Calculated properties

trigonal Er2O2Se (0001) covered by trigonal CaIr2P2 (0001) by r2SCAN+rVV10 -> work of separation 1.04 J/m², shortest distance across 2.12 Å, interface dipole 0.35 eV
Au (111) deposited on PbWO4 (001) by r2SCAN+rVV10 (remark: this method failed a lab check: a work of adhesion's change between two substrates) -> work of separation 0.53 J/m², work of adhesion (at most twice the metal's surface energy) 0.53 J/m², contact angle 124 degrees
hexagonal BaAgSb (0001) covered by rhombohedral CdCN2 (11-20) by r2SCAN+rVV10 -> work of separation 1.32 J/m², shortest distance across 2.63 Å, interface dipole 2.52 eV
t-ZrO2 (101) covered by orthorhombic Mo2C (101) by r2SCAN+rVV10 (remark: this method failed a lab check: work of separation) -> work of separation 1.90 J/m²
Mo (110) deposited on ThO2 (110) by r2SCAN+rVV10 (remark: this method failed a lab check: a work of adhesion's change between two substrates) -> work of separation 1.47 J/m², work of adhesion (at most twice the metal's surface energy) 1.47 J/m², contact angle 124 degrees
PuBr3-type DyCl3 (001) covered by hexagonal Cd (10-10) by r2SCAN+rVV10 (remark: this method failed a lab check: work of separation) -> work of separation 0.21 J/m²
orthorhombic BaAg2 (011) covered by face-centered cubic Pd (111) by r2SCAN+rVV10 -> work of separation 2.58 J/m², shortest distance across 2.66 Å, contact potential 2.92 eV
NiAl (110) deposited on Ni2B (101) by r2SCAN+rVV10 -> work of separation 4.09 J/m², work of adhesion (at most twice the metal's surface energy) 4.00 J/m², contact angle 0 degrees, spacing 1.72 Å